Simulation summary

bare TiN(100), one impact of a neutral 5 eV H atom, incident along the normal, aimed at a point 0.1 Å from the highest Ti atom, on a line that passes 0.10 Å from Ti 0.2 Å below the top and 0.10 Å from N 2.2 Å below the top, slab at 0 K, at the moment of the greatest force on the projectile by DFT-r2SCAN (remark: not checked against measurements; one trajectory, not a mean; leaves out the loss to the electrons, which may be larger) => potential energy U, with U = 0 for the slab at rest and the projectile infinitely far away 4.87 eV
clean (100) surface of silicon with buckled dimers in a p(2×2) arrangement, one impact of a neutral 50 eV Ar atom, incident at 30° from the normal, on a line that passes 0.69 Å from Si at the top and 1.27 Å from Si 1.4 Å below the top, slab at 0 K, at the moment of the greatest force on the projectile by DFT-r2SCAN (remark: not checked against measurements; one trajectory, not a mean) => potential energy U, with U = 0 for the slab at rest and the projectile infinitely far away 17.09 eV